compound & case & functional & remark & result \\
\hline
adsorbate-free Al (111) facet & surface Al atom (bonded to 6 Al, and to C of the adsorbate; 0.5 Å above the adsorbate-free surface's top heavy atom) beside the adsorbed product of the step Pt(MeCp)Me3 → Pt(MeCp)Me2* + Me*, adsorption density 0.91 nm⁻² & r²SCAN ΔSCF on r²SCAN+rVV10 geometries & its lab check passed, but had no case like this; the product may have lower forms & Al 2p3/2 BE (vs. E_F, one-point calibration to experiment) 72.54 eV; Al 2p3/2 CLS relative to the substrate component -0.11 eV; initial-state contribution to the Al 2p3/2 core-level shift relative to the substrate peak -0.19 eV; screening component of the substrate-referenced aluminum 2p3/2 binding-energy shift 0.08 eV \\
bare α-Al2O3(0001) & surface Al atom (bonded to 3 O, and to C of the adsorbate; 0.3 Å above the adsorbate-free surface's top heavy atom) beside the adsorbed product of the step CCTBA → CO* + C11H10Co2O5* (CCTBA dissociates at its Co-C bond), coverage 0.73 per nm² & HSE06 ΔSCF on r²SCAN+rVV10 geometries & its lab check passed, but had no case like this; its calibration, in a metal, may not carry over; the product may have lower forms & Al 2p3/2 core-level binding energy (CLBE, from the surface's pre-adsorption vacuum level, aligned to one measured peak) 78.65 eV \\
AlN(0001) with 0.75 F per top-layer Al atom & surface Al atom (bonded to 3 N, and to O of the adsorbate; 1.7 Å below the adsorbate-free surface's top heavy atom) beside intact adsorbed MeOH, adsorption density 1.00 nm⁻² & r²SCAN ΔSCF on r²SCAN+rVV10 geometries & its lab check passed, but had no case like this; the slab has an unscreened polarization field; the slab's own field lowers the top's lines by roughly 0.55 eV against the substrate's; its calibration, in a metal, may not carry over; a bond of the surface opens & Al 2p3/2 core-level binding energy (CLBE, from the surface's pre-adsorption vacuum level, aligned to one measured peak) 80.38 eV \\